Computed values

PET-OMat-S (machine-learned potential) run on Li4CuNCl2 (Immm) finished: VRH shear modulus G = 20.70 GPa, VRH Young's modulus = 52.37 GPa, Voigt-Reuss-Hill Poisson ratio ν_VRH = 0.265, polycrystalline longitudinal sound velocity = 5.299 km s⁻¹, transverse acoustic velocity v_T in polycrystalline form = 2.995 km s⁻¹, elastic-constant Debye temperature T_D = 394.8 K
MACE-MPA-0 (machine-learned potential) run on Al₄TiGeO₁₀ (Amm2, orthorhombic) finished: VRH shear modulus G = 95.18 GPa, VRH Young's modulus = 244.1 GPa, Voigt-Reuss-Hill Poisson ratio ν_VRH = 0.282, polycrystalline longitudinal sound velocity = 8.964 km s⁻¹, transverse acoustic velocity v_T in polycrystalline form = 4.939 km s⁻¹, elastic-constant Debye temperature T_D = 752.4 K
SG4 run on ordered Rb₀.₅Na₀.₅MgAs (P4mm, tetragonal) finished: VRH shear modulus G = 14.66 GPa, VRH Young's modulus = 36.36 GPa, second-order elastic constant C11 = 68.85 GPa, second-order elastic constant C12 = 6.72 GPa, second-order elastic constant C13 = 14.09 GPa
PET-OMAD-S (machine-learned potential) run on Ge₃Si₁₁ (R3m, rhombohedral) finished: VRH shear modulus G = 48.21 GPa, VRH Young's modulus = 121.2 GPa, second-order elastic constant C11 = 155.4 GPa, second-order elastic constant C12 = 51.77 GPa, second-order elastic constant C13 = 42.61 GPa, second-order elastic constant C33 = 163.8 GPa
PET-OMat-S (machine-learned potential) run on Nb4SiCN2 (Pmm2) finished: VRH shear modulus G = 109.8 GPa, VRH Young's modulus = 284.1 GPa, Voigt-Reuss-Hill Poisson ratio ν_VRH = 0.294, polycrystalline longitudinal sound velocity = 7.257 km s⁻¹, transverse acoustic velocity v_T in polycrystalline form = 3.920 km s⁻¹, elastic-constant Debye temperature T_D = 557.2 K
SevenNet-l3i5 (machine-learned potential) run on Li₂YRhO₄ (P2/m, monoclinic) finished: VRH shear modulus G = 37.69 GPa, VRH Young's modulus = 99.32 GPa, Voigt-Reuss-Hill Poisson ratio ν_VRH = 0.318, polycrystalline longitudinal sound velocity = 5.251 km s⁻¹, transverse acoustic velocity v_T in polycrystalline form = 2.714 km s⁻¹, elastic-constant Debye temperature T_D = 407.5 K
optB88-vdW run on Ba₂Al₂Se₅ (P-3m1, trigonal) finished: VRH shear modulus G = 7.73 GPa, VRH Young's modulus = 21.79 GPa, second-order elastic constant C11 = 38.83 GPa, second-order elastic constant C12 = 37.64 GPa, second-order elastic constant C13 = 34.57 GPa
PET-OMAD-S (machine-learned potential) run on HfTa₃P₄ (Pm-3m, cubic) finished: VRH shear modulus G = 63.02 GPa, VRH Young's modulus = 169.8 GPa, second-order elastic constant C11 = 392.2 GPa, second-order elastic constant C12 = 82.18 GPa, second-order elastic constant C44 = 30.92 GPa, Voigt-Reuss-Hill Poisson ratio ν_VRH = 0.347
SevenNet-0 (machine-learned potential) run on K₂ScH₅ (P4/mmm, tetragonal) finished: VRH shear modulus G = 8.42 GPa, VRH Young's modulus = 21.09 GPa, second-order elastic constant C11 = 26.05 GPa, second-order elastic constant C12 = 1.96 GPa, second-order elastic constant C13 = 4.95 GPa, second-order elastic constant C33 = 64.85 GPa
optB88-vdW run on CdSbI (P21/m) (remark: doubtful: the cell is unstable against strain in DFT) finished: VRH shear modulus G = 8.66 GPa, VRH Young's modulus = 22.44 GPa, Voigt-Reuss-Hill Poisson ratio ν_VRH = 0.295
PET-OMAD-S (machine-learned potential) run on BaCa₂S₃ (Immm, orthorhombic) finished: VRH shear modulus G = 24.51 GPa, VRH Young's modulus = 62.54 GPa, Voigt-Reuss-Hill Poisson ratio ν_VRH = 0.276, polycrystalline longitudinal sound velocity = 4.918 km s⁻¹, transverse acoustic velocity v_T in polycrystalline form = 2.738 km s⁻¹, elastic-constant Debye temperature T_D = 304.3 K
MACE-MPA-0 (machine-learned potential) run on Mg₂NbCu₃ (P4/mmm, tetragonal) finished: VRH shear modulus G = 33.07 GPa, VRH Young's modulus = 87.49 GPa, second-order elastic constant C11 = 108.2 GPa, second-order elastic constant C12 = 61.25 GPa, second-order elastic constant C13 = 77.53 GPa, second-order elastic constant C33 = 92.41 GPa
MACE-MPA-0 (machine-learned potential) run on In5P2Bi3 (I-4m2) finished: VRH shear modulus G = 10.67 GPa, VRH Young's modulus = 29.48 GPa, second-order elastic constant C11 = 55.73 GPa, second-order elastic constant C12 = 28.94 GPa, second-order elastic constant C13 = 37.50 GPa, second-order elastic constant C33 = 53.40 GPa
PBEsol run on NaLa₂TaS₄O₂ (P1, triclinic) finished: VRH shear modulus G = 19.87 GPa, VRH Young's modulus = 52.15 GPa, maximum zone-centre vibrational frequency of the computational cell = 632.0 cm-1, Voigt-Reuss-Hill Poisson ratio ν_VRH = 0.312, polycrystalline longitudinal sound velocity = 3.772 km s⁻¹, transverse acoustic velocity v_T in polycrystalline form = 1.972 km s⁻¹
PBEsol run on CuAl₂S₃Br (Cm, monoclinic) finished: VRH shear modulus G = 24.02 GPa, VRH Young's modulus = 61.51 GPa, maximum zone-centre vibrational frequency of the computational cell = 453.9 cm-1, Voigt-Reuss-Hill Poisson ratio ν_VRH = 0.281, polycrystalline longitudinal sound velocity = 4.867 km s⁻¹, transverse acoustic velocity v_T in polycrystalline form = 2.688 km s⁻¹
Stillinger-Weber (force field) run on CdHgZn3S5 (Imm2) finished: VRH shear modulus G = 26.35 GPa, VRH Young's modulus = 70.87 GPa, Voigt-Reuss-Hill Poisson ratio ν_VRH = 0.345, polycrystalline longitudinal sound velocity = 4.664 km s⁻¹, transverse acoustic velocity v_T in polycrystalline form = 2.270 km s⁻¹, elastic-constant Debye temperature T_D = 272.1 K